First-principles data

Mg2GeSiO6 (space group R3), neutral Mg-on-Ge antisite, 40-atom cell / r2SCAN+rVV10 / net μ_spin per cell 2 μ_B / largest local magnetic moment (spin contribution) 0.167 μ_B